According to r2SCAN, the (100) surface of monoclinic iridium bismuth antimonide IrBiSb (space group P2_1/c) (film 18.3 angstroms in thickness) (remark: doubtful) has a work function of 4.55 eV.
According to PBEsol, the (11-20) surface of hexagonal Ru2IrCo intermetallic (space group P-6m2) (film 4.0 angstroms in thickness) has a work function of 4.69 eV.
At the r2SCAN level, a (001)-oriented slab of yttrium platinum silicide Y2PtSi (slab thickness of about 7 Å, indexed in the ordered cell, Y atoms nearest the surface replaced with Lu) shows a work function of 2.81 eV.
At the r2SCAN level, the (0001) surface of MoZn3 (space group P63/mmc) (15.5 Å film) shows a work function of 4.53 eV.
According to r²SCAN+SOC, the (001) surface of Rh8Ni (space group I4/mmm) (7.5 Å film) has a work function of 5.08 eV.
According to r²SCAN+SOC, the (100) surface of orthorhombic iridium silicide Ir2Si (space group Pnma) (film 5.3 angstroms in thickness) has a work function of 5.16 eV.
According to PBEsol, the (100) surface of TiPd2Sn (space group I4/mmm) (4.3 Å film) has a work function of 4.40 eV.
According to r²SCAN+rVV10, As substituting for S (site 6 of 7) in a sheet of Hf5S7Se3 (1 in 14) has a work function of 6.21 eV.
At the PBEsol level, the (010) surface of orthorhombic cesium rubidium gold phosphide CsRbAuP (space group Ama2) (film 15.2 angstroms in thickness) shows a work function of 2.01 eV.
At the PBEsol level, the (110) surface of tetragonal Zr2MnCu intermetallic (space group P4/mmm) (film 4.5 angstroms in thickness) shows a work function of 3.80 eV.
According to MS-B86bl, a (100)-oriented slab of CCaNNi (slab thickness of about 9 Å, indexed in the ordered cell, Ca atoms nearest the surface replaced with Sr) has a work function of 2.28 eV.
At the HSE06 level, the (001) surface of cubic Al (aluminum) (space group P4_132) (film 5.2 angstroms in thickness) shows a work function of 4.27 eV. Experiment gives Al (fcc, Fm-3m) a work function of 4.41 eV ((001) face).
According to r2SCAN, the (100) surface of CaPd4In2 (space group P42/mnm) (11.7 Å film) has a work function of 3.52 eV.
At the PBEsol level, the (001) surface of monoclinic Au5Cu2 intermetallic (space group C2/c) (film 7.3 angstroms in thickness) (remark: doubtful: the cells may differ in a second way, such as a distortion that only some of them made, so their differences needn't come from the stated change) shows a work function of 5.01 eV.
According to HSE06, the (001) surface of ZrTiN2 (space group I41/amd) (6.6 Å film) has a work function of 2.31 eV.
According to LDA, a (010)-oriented slab of Al3Au2NiSc2Zr (t_film ≈ 12 Å, surface ∥ parent {10-10}_hex, Hg replacing the outermost Au) has a work function of 3.16 eV.
According to PBEsol, a (100)-oriented slab of VRh8 intermetallic (t_film ≈ 8 Å, surface ∥ parent {110}_cubic, outermost Rh → Ir) has a work function of 5.00 eV.
According to r²SCAN+SOC, the (101) surface of tetragonal vanadium gallium carbide V6Ga2C (space group I4/mmm) (film 13.2 angstroms in thickness) has a work function of 4.32 eV.
At the r2SCAN level, the (110) surface of MgNiN (space group P4/mmm) (6.6 Å film) (remark: doubtful) shows a work function of 4.09 eV.
According to SG4, the (001) surface of tetragonal niobium oxide Nb4O5 (space group P4_2/nmc) (film 7.2 angstroms in thickness) has a work function of 3.94 eV.
According to PBEsol, the (100) surface of monoclinic Ba3Pd7In2 intermetallic (space group C2/m) (film 14.0 angstroms in thickness) has a work function of 3.41 eV.
According to rSCAN, Bi substituting for Se (next to 3 Ga) in a sheet of GaAlSe2 (25% Bi) (remark: doubtful) has a work function of 5.17 eV.
At the optB88-vdW level, the (001) surface of orthorhombic titanium tantalum boride TiTaB3 (space group Cmcm) (film 6.1 angstroms in thickness) shows a work function of 4.19 eV.
At the SOGGA level, a (110) film of TiTaWAl (about 12 Å thick, with Ag for the outermost Al) shows a work function of 4.66 eV.
According to HSE06, the (100) surface of tetragonal strontium magnesium platinum germanide SrMg2PtGe (space group I4mm) (film 6.6 angstroms in thickness) has a work function of 3.25 eV.
According to PBEsol+D3(BJ), the (111) surface of cubic Mg3Ga intermetallic (space group Pm-3m) (film 12.5 angstroms in thickness) has a work function of 3.80 eV.
At the PBEsol level, the (100) surface of TmNi2P2 (space group I4/mmm) (3.8 Å film) shows a work function of 3.91 eV.
According to SG4, the (001) surface of tetragonal ZrBi intermetallic (space group P4/nmm) (film 6.3 angstroms in thickness) has a work function of 4.37 eV.
According to PBEsol, a neutral copper vacancy defect (Vac_Cu) in a sheet of CuAlTe2 (copper aluminum ditelluride) (36-atom host supercell) has a work function of 4.62 eV.
At the PBEsol level, the (110) surface of tetragonal GeIn2STe2 (space group I4mm) (film 11.8 angstroms in thickness) shows a work function of 4.23 eV.
At the r²SCAN+SOC level, the (100) surface of tetragonal TiTa8 intermetallic (space group I4/mmm) (film 19.6 angstroms in thickness) shows a work function of 3.81 eV.
According to r2SCAN, the (11-20) surface of MnHgSe2 (space group R-3m) (6.7 Å film) has a work function of 5.19 eV.